r²SCAN+rVV10 gives Tl3Y2PuS6 (C2/m) a magnetic moment per atom of 0.00 μB per atom.
DFT-r2SCAN gives AsLaRh₂Sb (P4/nmm, No. 129) a magnetic moment per atom of 0.00 μB per atom.
DFT-r2SCAN gives MoPd₉V₂ (P4/mmm, No. 123) a magnetic moment per atom of 0.00 μB per atom.
r²SCAN+U gives CuLa₂MnO₈Sr₂ (C2/m, No. 12) a magnetic moment per atom of 0.00 μB per atom.
r²SCAN+rVV10 gives Cr₂PdTe₄ (Fd3̄m, No. 227) a magnetic moment per atom of 0.79 μB per atom.
DFT-r2SCAN predicts that Fe₆GaNi₅ (Immm, No. 71) has a magnetic moment per atom of 1.67 μB per atom.
r²SCAN+rVV10 predicts that MnSnTe₄ (P2/m, No. 10) has a magnetic moment per atom of 0.50 μB per atom.
DFT-r2SCAN predicts that CGaTi₃ (Pmmn, No. 59) has a magnetic moment per atom of 0.00 μB per atom.
DFT-r2SCAN predicts that IO₆PbPd (C2, No. 5) has a magnetic moment per atom of 0.00 μB per atom.
DFT-r2SCAN gives CuNb₂O₆ (C2, No. 5) a magnetic moment per atom of 0.11 μB per atom.
DFT-r2SCAN gives Pd₂PtV (P4/mmm, No. 123) a magnetic moment per atom of 0.00 μB per atom.
DFT-r2SCAN predicts that CoPd₁₂Sn₃ (P4/mmm, No. 123) has a magnetic moment per atom of 0.21 μB per atom.
DFT-r2SCAN predicts that Ag₂CaF₈Ga (P2/m, No. 10) has a magnetic moment per atom of 0.08 μB per atom.
DFT-r2SCAN gives Pd₁₄PtRh (Amm2, No. 38) a magnetic moment per atom of 0.50 μB per atom.
r²SCAN+U gives MnNb₃O₆ (C2/m, No. 12) a magnetic moment per atom of 0.00 μB per atom.
DFT-r2SCAN gives CoFeHf₄P₂ (Pm, No. 6) a magnetic moment per atom of 0.00 μB per atom.
DFT-r2SCAN predicts that CuPuS₃Sr (Cmcm, No. 63) has a magnetic moment per atom of 0.83 μB per atom.
r²SCAN+U gives Ba₂O₆PuRb₃ (C2/m, No. 12) a magnetic moment per atom of 0.25 μB per atom.
DFT-r2SCAN predicts that Co₂PtRh (P4/mmm, No. 123) has a magnetic moment per atom of 1.36 μB per atom.
r²SCAN+rVV10 predicts that Ba2Sr5Sb3O2 (I4/mmm) has a magnetic moment per atom of 0.05 μB per atom.
r²SCAN+rVV10 predicts that CsSe₂U (P6₃/mmc, No. 194) has a magnetic moment per atom of 0.75 μB per atom.
DFT-r2SCAN gives CuGa₃Gd (I4mm, No. 107) a magnetic moment per atom of 0.00 μB per atom.
DFT-r2SCAN predicts that Ca₂YZn (P4mm, No. 99) has a magnetic moment per atom of 0.22 μB per atom.
DFT-r2SCAN gives O₆RuTeTl (P312, No. 149) a magnetic moment per atom of 0.00 μB per atom.
r²SCAN+rVV10 gives Cs3TaCl7 (P4/mbm) a magnetic moment per atom of 0.09 μB per atom.
DFT-r2SCAN gives O₇Pb₃Ru (Cmmm, No. 65) a magnetic moment per atom of 0.00 μB per atom.
DFT-r2SCAN predicts that SrCo2Ga (P63/mmc) has a magnetic moment per atom of 0.00 μB per atom.
r²SCAN+rVV10 gives ReH2Br6 (P21/c) a magnetic moment per atom of 0.00 μB per atom.
DFT-r2SCAN gives Ba₄Nb₃O₁₂Sc (Im3̄m, No. 229) a magnetic moment per atom of 0.03 μB per atom.
DFT-r2SCAN predicts that La₃MnSi₂ (Pnma, No. 62) has a magnetic moment per atom of 0.36 μB per atom.
r²SCAN+rVV10 gives K₃Pu₂S₆Y (C2/m, No. 12) a magnetic moment per atom of 0.00 μB per atom.
r²SCAN+rVV10 predicts that Cl₇K₃Re (Cm, No. 8) has a magnetic moment per atom of 0.00 μB per atom.